{"compound": "gamma′-Ni4N", "method": "mBEEF", "density of states within about 0.2 eV of the Fermi level [states/eV per atom]": 1.029, "spin polarisation near the Fermi level [%]": -59.97, "largest spin moment on one atom [μB]": 0.884}
{"compound": "α-Ti", "space_group": "P63/mmc", "system": "-0.5% uniaxial strain along [11-20]", "method": "PBEsol", "density of states within about 0.2 eV of the Fermi level [states/eV per atom]": 1.129, "mean Fermi velocity [10⁵ m/s]": 2.695, "energy relative to the unstrained cell [meV/atom]": 0.202, "uniaxial stress, positive in tension [GPa]": -0.710}
{"compound": "CuTi2B2", "space_group": "Cmmm", "method": "HSE06", "density of states within about 0.2 eV of the Fermi level [states/eV per atom]": 0.276}
{"compound": "SrAgLiGe2", "space_group": "I-4m2", "method": "AM05", "density of states within about 0.2 eV of the Fermi level [states/eV per atom]": 0.339}
{"compound": "Pt2Ta", "space_group": "Immm", "system": "at 6 GPa", "method": "HSEsol", "density of states within about 0.2 eV of the Fermi level [states/eV per atom]": 0.390, "mean Fermi velocity [10⁵ m/s]": 7.937}
{"compound": "TiNbCN", "space_group": "Pmm2", "method": "r²SCAN+SOC", "density of states within about 0.2 eV of the Fermi level [states/eV per atom]": 0.648, "mean Fermi velocity [10⁵ m/s]": 2.772}
{"compound": "NiPtFe", "space_group": "I4mm", "system": "+1.6% biaxial strain in the (110) plane", "method": "r2SCAN", "density of states within about 0.2 eV of the Fermi level [states/eV per atom]": 0.696, "mean Fermi velocity [10⁵ m/s]": 4.622, "spin polarisation near the Fermi level [%]": -54.46, "largest spin moment on one atom [μB]": 3.220, "energy relative to the unstrained cell [meV/atom]": 4.549, "mean in-plane stress, positive in tension [GPa]": 3.350}
{"compound": "In2B3As2Sb3", "space_group": "Imm2", "method": "r2SCAN", "density of states within about 0.2 eV of the Fermi level [states/eV per atom]": 0.129}